Simulation summary

crystal  symmetry  method  result
BiFe(SeO3)3  P2_12_12_1  r²SCAN+U  elastic tensor component C44 15.5 GPa; elastic tensor component C55 36.2 GPa; elastic tensor component C66 41.5 GPa
Ti2FeB2  P4/mbm  r2SCAN meta-GGA  elastic tensor component C11 471 GPa; elastic tensor component C12 100 GPa; elastic tensor component C13 120 GPa; elastic tensor component C33 392 GPa; elastic tensor component C44 217 GPa; elastic tensor component C66 203 GPa
YSc3Cu8  P3m1  r2SCAN meta-GGA  elastic tensor component C11 168 GPa; elastic tensor component C12 81.3 GPa; elastic tensor component C13 74.9 GPa; elastic tensor component C33 191 GPa; elastic tensor component C44 39.7 GPa; elastic tensor component C14 0.9 GPa
CaFe2(SeO3)4  P1  r²SCAN+U  elastic tensor component C11 128 GPa; elastic tensor component C12 37.5 GPa; elastic tensor component C13 45.9 GPa; elastic tensor component C22 81.9 GPa; elastic tensor component C23 37.3 GPa; elastic tensor component C33 102 GPa
Fe2NiPd  P4/mmm  r2SCAN meta-GGA  elastic tensor component C11 227 GPa; elastic tensor component C12 169 GPa; elastic tensor component C13 144 GPa; elastic tensor component C33 288 GPa; elastic tensor component C44 103 GPa; elastic tensor component C66 128 GPa
HfZrNb2Sn2  I4mm  r2SCAN meta-GGA  elastic tensor component C11 154 GPa; elastic tensor component C12 135 GPa; elastic tensor component C13 94.3 GPa; elastic tensor component C33 245 GPa; elastic tensor component C44 46.3 GPa; elastic tensor component C66 128 GPa
MgNiGa  Imma  r2SCAN meta-GGA  elastic tensor component C11 201 GPa; elastic tensor component C12 40.3 GPa; elastic tensor component C13 78.6 GPa; elastic tensor component C22 228 GPa; elastic tensor component C23 65.9 GPa; elastic tensor component C33 202 GPa
BiZrO4  P-1  r2SCAN meta-GGA  elastic tensor component C24 21.2 GPa; elastic tensor component C25 -1.7 GPa; elastic tensor component C26 -20.1 GPa; elastic tensor component C34 9.2 GPa; elastic tensor component C35 -11.9 GPa; elastic tensor component C36 -7.3 GPa
NiPd2Bi4  C2/m  r2SCAN meta-GGA  elastic tensor component C46 13.8 GPa
Ca2WO5  P21/c  r2SCAN meta-GGA  elastic tensor component C11 288 GPa; elastic tensor component C12 71.3 GPa; elastic tensor component C13 58.4 GPa; elastic tensor component C22 222 GPa; elastic tensor component C23 65.1 GPa; elastic tensor component C33 225 GPa
La8PtIn2  C2/m  r2SCAN meta-GGA  elastic tensor component C11 59.2 GPa; elastic tensor component C12 27.1 GPa; elastic tensor component C13 32.9 GPa; elastic tensor component C22 72.3 GPa; elastic tensor component C23 31.1 GPa; elastic tensor component C33 73.2 GPa
Sr5Ag2  C2/c  r2SCAN meta-GGA  elastic tensor component C44 11.2 GPa; elastic tensor component C55 11.3 GPa; elastic tensor component C66 2.3 GPa; elastic tensor component C15 -1.3 GPa; elastic tensor component C25 -1.0 GPa; elastic tensor component C35 0.1 GPa
ThTaN3  Pm-3m  r2SCAN meta-GGA  elastic tensor component C11 521 GPa; elastic tensor component C12 128 GPa; elastic tensor component C44 126 GPa
BiMnO(PO4)  P2_1/c  r²SCAN+U  elastic tensor component C44 49.0 GPa; elastic tensor component C55 53.0 GPa; elastic tensor component C66 27.7 GPa; elastic tensor component C15 -1.3 GPa; elastic tensor component C25 -2.7 GPa; elastic tensor component C35 -11.4 GPa
MnRhPt6  P4/mmm  r2SCAN meta-GGA  elastic tensor component C11 367 GPa; elastic tensor component C12 168 GPa; elastic tensor component C13 199 GPa; elastic tensor component C33 326 GPa; elastic tensor component C44 100 GPa; elastic tensor component C66 63.7 GPa
SrCa7Mn7TiO23  P1  r²SCAN+U  elastic tensor component C24 1.4 GPa; elastic tensor component C25 1.2 GPa; elastic tensor component C26 1.0 GPa; elastic tensor component C34 -0.6 GPa; elastic tensor component C35 0.8 GPa; elastic tensor component C36 -10.9 GPa
Mg2Au3Ga  P-3m1  r2SCAN meta-GGA  elastic tensor component C11 142 GPa; elastic tensor component C12 81.9 GPa; elastic tensor component C13 72.5 GPa; elastic tensor component C33 137 GPa; elastic tensor component C44 12.7 GPa; elastic tensor component C14 14.1 GPa
BaS3  P-42_1m  r²SCAN+rVV10  elastic tensor component C11 69.4 GPa; elastic tensor component C12 37.8 GPa; elastic tensor component C13 24.2 GPa; elastic tensor component C33 68.7 GPa; elastic tensor component C44 28.5 GPa; elastic tensor component C66 40.1 GPa
Ca3Ag3Sb2P  P-62m  r2SCAN meta-GGA  elastic tensor component C11 106 GPa; elastic tensor component C12 38.3 GPa; elastic tensor component C13 34.4 GPa; elastic tensor component C33 103 GPa; elastic tensor component C44 36.0 GPa
tetragonal PbTeO3  -  r2SCAN meta-GGA  elastic tensor component C16 -7.1 GPa
C20H22N4O6S2  P-1  r²SCAN+rVV10  elastic tensor component C45 2.6 GPa; elastic tensor component C46 0.4 GPa; elastic tensor component C56 2.8 GPa
CaMg2Ag3  P4/mmm  r2SCAN meta-GGA  elastic tensor component C11 65.9 GPa; elastic tensor component C12 53.3 GPa; elastic tensor component C13 46.1 GPa; elastic tensor component C33 94.5 GPa; elastic tensor component C44 31.8 GPa; elastic tensor component C66 44.1 GPa
Mo3Cr3Ge2  Pmm2  r2SCAN meta-GGA  elastic tensor component C11 366 GPa; elastic tensor component C12 81.3 GPa; elastic tensor component C13 76.5 GPa; elastic tensor component C22 326 GPa; elastic tensor component C23 80.8 GPa; elastic tensor component C33 318 GPa
ScCrCo2Sb2  Pmn2_1  r2SCAN meta-GGA  elastic tensor component C44 59.6 GPa; elastic tensor component C55 61.0 GPa; elastic tensor component C66 67.7 GPa